First-principles data

a-SiO2 (4.1 OH/nm²), etch step (*O)2Si(OH)2 + H2O(g) + H2O(g) → (*O)Si(OH)3 + *OH + H2O(g) (H2O breaking the Si-O back bond, with a second H2O as the proton's relay; once the site has reacted with 1 H2O), at the Si that starts bonded to O at 1.61, O at 1.63, O at 1.63 and O at 1.63 Å, whose 1.63 Å bond breaks, 1.45 nm² cell | rev-vdW-DF2//r²SCAN+rVV10 (remark: not checked against measurements; one patch of a glass that a learned potential made; one site of one small amorphous model; the surface is metastable, as it has a lower form) | coadsorption energy E_coads of both reactant molecules (negative = bound): -1.38 eV | E_rxn (non-interacting products minus non-interacting reactants): -0.29 eV | reaction energy E_rxn (separated reactants to separated products, best of the sites sampled): -0.39 eV | E(adsorbed products) − E(separated reactants): -0.80 eV | desorption energy E_des of the volatile product: 0.51 eV